- antiparallel bilayer SnS2 sliding from AbC AcB to AbC BaC stacking, stacking written from the bottom layer up, anion sites capitalized: DFT (LDA) (remark: not checked against measurements) γDW (shear, Frenkel-Kontorova) 0.844 eV/nm, line energy of a tensile domain wall in the Frenkel-Kontorova model 1.369 eV/nm, Frenkel–Kontorova width of a tensile-type domain wall 5.20 nm
- 2L H-MoTe2 (parallel, AbA BcB → AbA CaC sliding), biaxially strained by -2%, stacking written from the bottom layer up, anion sites capitalized: rev-vdW-DF2 (remark: not checked against measurements; sensitive to the choice of valence shells) γDW (shear, Frenkel-Kontorova) 0.944 eV/nm, line energy of a tensile domain wall in the Frenkel-Kontorova model 1.500 eV/nm, Frenkel–Kontorova width of a tensile-type domain wall 5.75 nm
- antiparallel bilayer ZrSe2 sliding from AbC AcB to AbC BaC stacking, layers pressed together at 1 GPa, registry given from bottom to top, anions as capital letters: DFT (LDA) (remark: not checked against measurements; rough, as the gap is nearly or fully closed) γDW (shear, Frenkel-Kontorova) 0.734 eV/nm, line energy of a tensile domain wall in the Frenkel-Kontorova model 1.155 eV/nm, Frenkel–Kontorova width of a tensile-type domain wall 5.81 nm
- bilayer α-In2Se3 with oppositely polarized layers (tetrahedral sides outward) sliding from AbBcA BaCcB into AbBcA CbAaC registry, biaxially strained by +1%, stacking written from the bottom layer up, anion sites capitalized: optB86b-vdW (remark: not checked against measurements; sensitive to the choice of valence shells) γDW (shear, Frenkel-Kontorova) 0.699 eV/nm, line energy of a tensile domain wall in the Frenkel-Kontorova model 1.252 eV/nm, Frenkel–Kontorova width of a tensile-type domain wall 5.53 nm
- antiparallel bilayer PtSe2 sliding from AbC AcB to AbC BaC stacking, layers pressed together at 8 GPa, registry given from bottom to top, anions as capital letters: optB86b-vdW (remark: not checked against measurements; sensitive to the choice of valence shells) γDW (shear, Frenkel-Kontorova) 1.624 eV/nm, line energy of a tensile domain wall in the Frenkel-Kontorova model 2.709 eV/nm, Frenkel–Kontorova width of a tensile-type domain wall 2.51 nm
- R-stacked bilayer MoS2 sliding from the AbA BcB to the AbA CaC configuration, biaxially strained by +4%, stacking written from the bottom layer up, anion sites capitalized: DFT (LDA) (remark: not checked against measurements) γDW (shear, Frenkel-Kontorova) 1.017 eV/nm, line energy of a tensile domain wall in the Frenkel-Kontorova model 1.654 eV/nm, Frenkel–Kontorova width of a tensile-type domain wall 4.90 nm